First-principles data

Hf₃Zn (P4/mmm)
functional: PET-OMat-S (machine-learned potential)
bulk elastic modulus: 105 GPa

MoZr₂Se₃Te₃ (Cm)
functional: r²SCAN+rVV10
remark: not the ground state
enthalpy of formation: -0.93 eV per atom

MoSiGe (P3₂12)
functional: DFT-PBEsol
bulk elastic modulus: 200 GPa

HfZrPt₂S₆Se₂ (Cm)
functional: r²SCAN+D3(BJ)
enthalpy of formation: -1.17 eV per atom

RhTeS₂ (C2/m)
functional: PET-OMat-S (machine-learned potential)
VRH shear modulus G: 17.61 GPa
Hill Young's modulus E_H: 49.43 GPa
Poisson's ratio (Voigt–Reuss–Hill average): 0.404
polycrystalline P-wave velocity: 4.370 km/s
polycrystalline shear wave velocity: 1.757 km/s
Debye temperature Θ_D from the average sound velocity: 213.2 K

Mg₂PtO₄ (Pbam)
functional: DFT (r2SCAN)
atomic volume: 10.2 A^3/atom

Mg₃AuN (Pm3̄m)
functional: TM
atomic volume: 15.0 A^3/atom

GeSi5 (P3m1), -0.75% biaxial strain in the (0001) plane
functional: PET-OMAD-S (machine-learned potential)
atomic volume: 20.2 A^3/atom

KRbLaYTe₄ (P2/m), (001)-plane biaxial strain: -0.8%
functional: PET-OMat-S (machine-learned potential)
atomic volume: 38.7 A^3/atom

TiRuNiAl (F4̄3m)
functional: DFT (r2SCAN)
remark: without LO-TO splitting
highest phonon wavenumber at q = 0 (without LO–TO splitting): 328 cm⁻¹

InGaAl₂N₄ (P4̄2m)
functional: GW (G0W0@PBEsol)
computed energy gap: 3.09 eV

Lu₂PbI₂ (R3̄m), -2.25% (0001) biaxial strain, out-of-plane dimension fixed
functional: r²SCAN+D3(BJ)
remark: without LO-TO splitting
highest phonon wavenumber at q = 0 (without LO–TO splitting): 149 cm⁻¹

K2HSeI (P21/m)
functional: DFT (r2SCAN)
atomic volume: 33.3 A^3/atom

Mg2CdZnO4 (R3m), +3% uniaxial strain along [0001]
functional: hybrid DFT (HSE06)
computed direct gap E_g,dir: 2.853 eV

KNa₂ZnH₅ (Immm)
functional: optB88-vdW
remark: doubtful: it includes the strain energy of another functional's geometry
enthalpy of formation: -0.19 eV per atom

In₄NP₂As (Cm)
functional: DFT-PBEsol
bulk elastic modulus: 73 GPa